DFT results

We ran HSE06 on r²SCAN geometries on an In atom (bonded to 5 O; 3.32 Å from the defect) at an O vacancy (charge 0; the missing O was bonded to 2 Ga and 1 Zn; nearest metals Ga at 1.4 Å, Ga at 1.6 Å, Zn at 2.2 Å, Ga at 3.3 Å and In at 3.3 Å) in amorphous InGaZnO4 of low density (5.24 g/cm³) (remark: such values missed their lab check, which had only other elements; a learned potential made the glass) and found that its quadrupole coupling constant C_Q of ¹¹⁵In is 269 MHz.

When an In atom (bonded to 6 O at 2.05 to 2.32 Å) in amorphous InGaZnO_x (In/Ga/Zn molar ratio 2/1/1) (melt-quench model no. 4, without defects) is calculated with HSE06 on r²SCAN geometries (remark: such values missed their lab check, which had only other elements; a learned potential made the glass), the quadrupole coupling constant C_Q of ¹¹⁵In is 213 MHz.